Computed values

[r²SCAN+rVV10] Ru5Ni(100) surface (Pmn2_1, orthorhombic), d_slab = 8.1 Å: work function = 4.56 eV